Simulation summary

## trigonal SrAs2O6 (P-31m)
DFT-r2SCAN results
calculated band gap E_g: 4.3 eV